Computed values

formula; space group; functional; result; measured
tetragonal K₂CuF₄; #139; DFT-HSE06; computed least direct gap 3.74 eV; -
tetragonal CsK₄AuSn₄; #82; DFT-HSE06; computed least direct gap 1.30 eV; -
monoclinic Ca₂VN₃; #15; DFT-r2SCAN; computed least direct gap 2.09 eV; -
triclinic Cs₃Mn₂Cl₉; #1; r²SCAN+U+rVV10; computed least direct gap 0.74 eV; -
tetragonal CuCo₂InTe₄; #121; DFT-HSE06; computed least direct gap 2.07 eV; -
Cd2SiTe4; I-4; HSEsol; "computed least direct gap 1.84 eV; density 5.72 g/cm³; energy above competing phases 4 meV/atom"; -
orthorhombic NaLiSi₂O₅; #20; DFT-r2SCAN; computed least direct gap 5.26 eV; -
rhombohedral PaNSe; #166; DFT-HSE06; computed least direct gap 2.50 eV; -
orthorhombic K₂CuMnF₆; #69; r²SCAN+U; computed least direct gap 0.80 eV; -
LuZnON; P3m1; DFT-HSE06; computed least direct gap 3.16 eV; -
orthorhombic Na₂PdS₂; #36; DFT-HSE06; computed least direct gap 2.61 eV; -
Si6C8N3F15; P3; r²SCAN+rVV10; computed least direct gap 0.18 eV; -
hexagonal LaF₃; #194; PBE0; "computed least direct gap 10.29 eV; density 5.91 g/cm³"; LaF3 (P-3c1): band gap = 9.7 eV, density = 5.94 g/cm³ (given as specific gravity)
rhombohedral InAlS₃; #160; DFT-HSE06; computed least direct gap 2.81 eV; -
monoclinic BaAg₂PbS₃; #11; DFT-HSE06; "computed least direct gap 2.11 eV; density 6.20 g/cm³; energy above competing phases 34 meV/atom"; -
orthorhombic Cs₄CrAgAs₂; #44; DFT-r2SCAN; computed least direct gap 0.82 eV; -
cubic CaSnF₆; #225; r²SCAN+U; computed least direct gap 6.67 eV; -
cryolite-type Na₃YCl₆; -; DFT-HSE06; computed least direct gap 6.67 eV; -
NaTlF2; Pbcm; DFT-HSE06; computed least direct gap 4.87 eV; -
IrB3S3; R-3; DFT-HSE06; computed least direct gap 3.46 eV; -
BeGaAsTe; R3m; DFT-HSE06; computed least direct gap 1.58 eV; -
tetragonal KGdTe₄; #125; DFT-PBE; computed least direct gap 0.43 eV; -
rhombohedral AlHTe; #148; DFT-HSE06; computed least direct gap 4.12 eV; -
Fe3Cr2O7F7; Cm; DFT-PBE; computed least direct gap 0.36 eV; -